The H-O pair (H_i–O_i) in cubic indium oxide (charge -1, C3 symmetry, local vibrational mode: the 3rd highest of 5, 2-fold degenerate) was studied in HSE06 at r²SCAN's lattice (remark: its lab check passed, but had no case like this), where its harmonic wavenumber equals 716 cm-1.
the reaction CH3C(CH2)CHC(CH3)CH2O* + O* → CH3C(CH)CHC(CH3)CH2O* + OH* on Ru(10-11) was studied in r²SCAN+rVV10//rev-vdW-DF2 (remark: the same calculation in rev-vdW-DF2 missed its lab check), where its activation barrier from the separately adsorbed reactants equals 1.40 eV.
Within one-shot HSE06 on r²SCAN+rVV10 orbitals and geometries, a substrate-free ZrO2 film with a thickness of 8 cation layers, cut parallel to the (011) plane of the polar Pca21 crystal (polar axis [001], H2O-covered surfaces (4 H2O/38 Å² each)) (remark: not checked against measurements) is found to have an energy of the crystal that it was cut from relative to the bulk monoclinic (P21/c) phase of 62.4 meV per cation.
Within r²SCAN, an O atom (bonded to 1 In and 3 Zn; to 1 In and 2 Zn without the defect; 2.76 Å from the defect) at interstitial H (charge -1; as a hydroxyl; nearest metals Zn at 2.4 Å, Zn at 2.4 Å, Zn at 2.5 Å, Ga at 2.8 Å and In at 3.0 Å) in amorphous In-Ga-Zn-O (In:Ga:Zn = 1:1:2) (remark: such values missed their lab check; a learned potential made the glass; it may ionize in a larger cell; metals trap two of the electrons, and in HSE06 such forms are almost never as stable as charge +1) is found to have a quadrupole coupling C_Q of ¹⁷O of 4.04 MHz and a field-gradient asymmetry η of 0.35.
A C atom (in C4H13HfN2; bonded to 3 H and N; one of 4 alike) of the adsorbed product of the step O-Hf(NMe2)3* → O-HfH(NMe2)2* + MeN=CH2 (earlier: Hf(NMe2)4 binds at O-H and loses NMe2 as HNMe2) on surface-hydroxylated m-HfO2(-111) (2.3 OH_t and 2.3 OH_br per nm²) (coverage = 0.76/nm2) was studied in PBEsol ΔSCF on r²SCAN+rVV10 geometries (remark: not checked against measurements; the product may have lower forms), where its core-level C 1s binding-energy shift (relative to C bonded to 3 H and N in gaseous Hf(NMe2)4) equals -0.34 eV.
Within RPBE//r²SCAN+rVV10, the reaction HF(g) → F(surface) + 1/2 H2(g) on F-covered AlN(10-10) at a coverage of 2.2 F atoms/nm², starting from the clean surface (0.93 nm² surface cell) (remark: not checked against measurements) is found to have a mean reaction energy (from zero up to this coverage) of -0.83 eV.
The band of the scissor of SiH2 bonded to Cl and Si (one mode per cell) at the reacting site after the step SiH2Cl2(g) → SiH2Cl* + Cl* (at two bonded surface atoms (bare Si and bare Si)) on otherwise H-covered Si(110) (1.3 nm² cell) was studied in GGA-PBEsol (remark: not checked against measurements; the product may have lower forms; rough, from few k-points), where its infrared intensity (per cell, summed over both in-plane directions) equals 230 km/mol.
a 0°-aligned BN/BN bilayer (bottom layer Ab, top layer Bc) (biaxially strained by +4%, stacking written from the bottom layer up, anion sites capitalized) was studied in HSE06 on r²SCAN+rVV10 geometries (remark: not checked against measurements), where its valence band maximum relative to the vacuum above (at K) equals -6.633 eV, its share of the valence band maximum on layer 1 from the bottom equals 100 %, its share of the valence band maximum on layer 2 from the bottom equals 0.00 %, its conduction band minimum relative to the vacuum above (at M) equals -1.063 eV, its share of the conduction band minimum on layer 1 from the bottom equals 37 % and its share of the conduction band minimum on layer 2 from the bottom equals 63 %.
Er:Hf0.5Zr0.5O2 in the antipolar Pbca phase, 18.8 cation% Er, with compensating V_O on 4.69% of O sites (fully relaxed, single Hf13Zr13Er6O61 SQS) was studied in r²SCAN+rVV10 (remark: the antipolar phase is strongly distorted; a more distorted form of the stress-free antipolar phase is lower), where its volume per cation site equals 34.12 Å³.
Within r²SCAN, an O atom (bonded to 1 In, 1 Ga and 1 Zn; 3.30 Å from the defect) at interstitial H (charge -1; as H on metal; nearest metals Zn at 1.7 Å, Zn at 1.7 Å, Zn at 2.6 Å, Zn at 2.8 Å and Zn at 3.3 Å) in amorphous InGaZnO4 (remark: such values missed their lab check; a learned potential made the glass; usually not the lowest form at this charge; includes a lasting rearrangement of the glass) is found to have a quadrupole coupling C_Q of ¹⁷O of 5.02 MHz and a field-gradient asymmetry η of 0.43.
The reaction O-[C3H9Si]* + MoCp2H2 → O-MoH(C5H5)2* + [C3H9Si]H (MoCp2H2 = bis(cyclopentadienyl)dihydridomolybdenum) at a full inhibitor layer of (dimethylamino)trimethylsilane (bound by SiMe3(NMe2) + H* → SiC3H9* + C2H7N; 2.7 per nm²), less one molecule per cell, on amorphous Al2O3 with 7.2 OH per nm² (1.11 nm² cell) was studied in r²SCAN+rVV10 (remark: not checked against measurements; one patch of a glass that a learned potential made; the slab has a lower form), where its reaction energy (from the separated reactants to the adsorbed products) equals 1.54 eV and its reaction energy (from the separated reactants to the separated products) equals 1.47 eV.
1,2-ethanedithiol adsorbed on a-SiO2 with a surface OH coverage of 4.1 per nm² (1.45 nm² supercell) was studied in transition-state theory on ωB97M-V//r²SCAN+rVV10 (remark: not checked against measurements; one patch of a glass that a learned potential made; the slab has a lower form), where its Arrhenius activation energy of molecular desorption (250 °C) equals 0.77 eV, its log10 of the rate constant of molecular desorption in s⁻¹ (150 °C) equals 7.4, its log10 of the rate constant of molecular desorption in s⁻¹ (250 °C) equals 9.1, its log10 of the rate constant of molecular desorption in s⁻¹ (350 °C) equals 10.3 and its log10 of the rate constant of molecular desorption in s⁻¹ (450 °C) equals 11.1.
the reaction Ir(CH2CHCHCH2)(Cp)* + O* → Ir(CH2CHCCH2)(Cp)* + OH* on Ir(211) was studied in harmonic transition-state theory on rev-vdW-DF2 (remark: this method missed its lab check on barriers; the barrier may be far too high, as the path may not begin at the reactant's lowest pose), where its log10 of the forward rate constant in s⁻¹ (200 °C, per site at unit coverages) equals -10.0, its log10 of the forward rate constant in s⁻¹ (300 °C, per site at unit coverages) equals -5.9, its log10 of the forward rate constant in s⁻¹ (400 °C, per site at unit coverages) equals -2.9 and its log10 of the backward rate constant in s⁻¹ (300 °C, per site at unit coverages) equals -14.4.
An O atom (bonded to 3 Ga; 3.74 Å from the defect) at interstitial H (charge +1; as a hydroxyl; nearest metals Ga at 2.5 Å, Ga at 2.5 Å, Ga at 2.7 Å, Ga at 2.8 Å and Ga at 3.1 Å) in non-crystalline In-Ga oxide of metal composition In:Ga = 1:5 was studied in LAK on r²SCAN geometries (remark: such values missed their lab check; a learned potential made the glass), where its quadrupole coupling C_Q of ¹⁷O equals 5.58 MHz.
the reaction MoO2F* → MoO2* + F* on Mo(321) was studied in harmonic transition-state theory on rev-vdW-DF2 (remark: this method missed its lab check on barriers), where its log10 of the forward rate constant in s⁻¹ (200 °C) equals 10.2, its log10 of the forward rate constant in s⁻¹ (300 °C) equals 10.6, its log10 of the forward rate constant in s⁻¹ (400 °C) equals 10.9 and its log10 of the backward rate constant in s⁻¹ (300 °C, per site at unit coverages) equals 2.1.
Within r²SCAN, an In atom (bonded to 5 O; 3.35 Å from the defect) at interstitial H (charge +1; as a hydroxyl; nearest metals In at 2.6 Å, In at 2.7 Å, Zn at 2.9 Å, In at 2.9 Å and In at 3.1 Å) in amorphous In-Ga-Zn-O (In:Ga:Zn = 3:1:1) (remark: not checked against measurements; a learned potential made the glass; without the cell's charged background, about 0.2 eV higher per unit of positive charge; with the core hole its sign may differ) is found to have an initial-state In 1s binding-energy shift (relative to its element's mean in the defect-free film) of 0.19 eV and an initial-state In 1s binding-energy shift (relative to the same atom without the defect) of 0.02 eV.